Calculated properties

crystal, symmetry, case, method, remark, result
one F atom on freestanding graphene bearing a divacancy whose 4 pore-rim carbon atoms have been exchanged for N, -, -, r2SCAN+rVV10, r2SCAN+rVV10 missed the one such barrier measured, transition-state energy for permeation relative to the free atom 0.35 eV; permeation transition-state energy relative to ½ F2 1.19 eV; TS energy for passing through the layer relative to the pristine-layer adatom 1.86 eV
thermal ALD of Ru on Ru(10-15) using Ru(cymene)(chd) followed by O3 and then H2, -, "doses: 10 Pa for 2 s then 100 Pa for 10 s then 100 Pa for 10 s, with 5 s purges, chd: 1,3-cyclohexadiene, cymene: p-cymene", a mean-field microkinetic model on rev-vdW-DF2 (worse than guessing on published processes), "this model missed its lab check; every site acts as a step edge in the model; the precursor already loosens a ligand as it lands; the model has no sink for the precursor's carbon, so any that stays limits growth; by-products leave only because the model's crowding weakens their binding; self-limited growth; growth that counts as self-limited may still rise with the dose", net growth per cycle of ruthenium at a deposition temperature of 400 °C 1.9 atoms/nm²
α-aluminum(III) oxide, -, "Hf_Al–Zn_Al center, charge-state-specific ground-state geometry", DD-r2SCAN, the supercell may bias an open shell's anisotropy; not checked against measurements, "lowest principal value of the force dipole tensor at defect charge q = -1, Fermi level at the top of the valence band (positive when it dilates the crystal) 21.1 eV; middle eigenvalue of the elastic dipole tensor, charge state -1, E_F at the valence band maximum (positive for lattice expansion) 32.1 eV; largest eigenvalue of the defect force-dipole tensor at charge -1, with the Fermi level at the valence band edge (positive when the defect expands the lattice) 37.1 eV"
the reaction CH3N(CH3)CH2CH2NCH3* → CH3N(CH3)CH2CH2NCH2* + H* on Al-terminated NiAl(100), -, -, optB88-vdW//rev-vdW-DF2, "the same calculation in rev-vdW-DF2 missed its lab check; the barrier may be too low, as DFT didn't follow the whole path", activation energy from the adsorbed reactant 0.92 eV
"Si2Cl6 adsorbed on the C6H6-precovered, Si-terminated C54-TiSi2(111) surface (1.7 C6H6/nm²)", -, lateral cell area: 1.82 nm², RPBE//rev-vdW-DF2, the same calculation in rev-vdW-DF2 missed its lab check on clean surfaces, chemisorption or physisorption energy (negative if bound) 0.46 eV
beta-Ga2O3, C2/m, "Si on Ga's site next to Zn on Ga's site, charge +1, at a 4-fold site of Ga, C1 symmetry, local vibrational mode: the 2nd highest of 4, mainly a stretch of O-Si", r2SCAN meta-GGA, -, squared amplitude of the normalised mass-weighted eigenvector on one O atom at a distance of 1.65 Å from the defect Si 0.41; fraction of the mode's kinetic energy localized on the defect's Si atom 0.35; squared amplitude of the normalised mass-weighted eigenvector on one O atom at a distance of 1.67 Å from the defect Si 0.08; squared amplitude of the normalised mass-weighted eigenvector on one O atom at a distance of 1.66 Å from the defect Si 0.03
CH3CCHC* → CH2CCHC* + H* on Al/Ru-terminated RuAl(110), -, -, r2SCAN+rVV10//rev-vdW-DF2, the same calculation in rev-vdW-DF2 missed its lab check; the slab's lower magnetic state isn't used, activation energy from the adsorbed reactant 0.30 eV
aqueous silicon–hydrogen bond oxidation in the Si(SiH3)2(OH)–H cluster model of Si with H2O2 as the oxidizer, -, "stepwise oxidation mechanism, 3 additional explicit waters, etchant concentration 1 mol/L", ωB97M-V/C-PCM//B3LYP-D4, "this method missed its lab check; in ωB97M-V/SMD it lies below a neighboring minimum, so is no barrier from that side", activation free energy ΔG‡ from the isolated reactants to TS1 at 25 °C (H transfer with formation of the Si-O bond) 71.9 kJ mol⁻¹